PBEsol gives RuSe2 (Pnnm) (on the lattice of FeSe2) a shear modulus (Hill average) of 97.94 GPa and a Young's modulus (Hill average) of 261.2 GPa.